Computed values

We ran DFT (r2SCAN) on a neutral Y vacancy in YNiGe3 in Cmmm (Y-rich) and found that its unrelaxed defect formation energy is 4.10 eV and its total magnetic moment change ΔM is 0.0 Bohr magnetons.
We ran DFT (r2SCAN) on V_Ga[0] in MgPdGa in P-62m (Ga-rich conditions) and found that its unrelaxed defect formation energy is 1.53 eV and its total magnetic moment change ΔM is 0.0 Bohr magnetons.
When a neutral Ba vacancy in BaMg2 in P63/mmc (Ba-rich) is calculated with DFT (r2SCAN), the unrelaxed defect formation energy is 1.72 eV.
When V_In[0] in BaInAlTe4 in P4/nbm (In-rich conditions) is calculated with r²SCAN+rVV10, the unrelaxed defect formation energy is 4.08 eV.
We ran DFT (r2SCAN) on a neutral B vacancy in ReB2-type RuB2 in P63/mmc (B-rich) and found that its unrelaxed defect formation energy is 0.75 eV and its total magnetic moment change ΔM is 0.0 Bohr magnetons.
We ran DFT (r2SCAN) on V_Ba[0] in Ba2NiSi3 in P-62m (3f site (0.29, 0, 0), under Ba-rich conditions) and found that its unrelaxed defect formation energy is 2.66 eV and its total magnetic moment change ΔM is 0.0 Bohr magnetons.
We ran DFT (r2SCAN) on V_Ba[0] in Ba6Au3In in P2_1/m (2e site (0.03, 0.25, 0.39), under Ba-rich conditions) and found that its unrelaxed defect formation energy is 1.76 eV.
We ran DFT (r2SCAN) on V_Sn[0] in YPdSn in Pnma (Sn-rich conditions) and found that its unrelaxed defect formation energy is 3.00 eV and its total magnetic moment change ΔM is 0.0 Bohr magnetons.